DFT results

initially clean Cu(111) with 9.1 H atoms added per nm², recoil ejection of H from the surface, primary knock-on atom H in the topmost position, 3 H–Cu bonds to the slab, directed along the normal toward vacuum, 0.66 nm² cell, 0 K
functional: r²SCAN
remark: this method missed its lab check on differences between elements' cohesive energies
energy to remove a neutral H atom to infinity without relaxation: 2.64 eV